Simulation summary

compound  symmetry  functional  formation enthalpy [eV per atom]
hexagonal Pt₃Mo  P6₃/mmc  DFT (PBEsol)  -0.3
Hf2Nb2CN2  Imm2  r2SCAN+SOC  -1.2
tetragonal GaAgSiSe₄  I4̄  DFT (PBEsol)  -0.4
monoclinic Cu₂Sc₂S₂TeSe  Cm  DFT (r2SCAN)  -1.3
tetragonal MgNbTi₂  P4/mmm  r2SCAN+D3(BJ)-ATM  0.1
monoclinic Al₂CuPtRu₂  C2  PET-OMat-S (machine-learned potential)  -0.4
monoclinic Bi₃AlIn₂  Cm  DFT (PBEsol)  0.1
rhombohedral Zn₃Cd₂STe₄  R3m  r2SCAN+rVV10  -0.5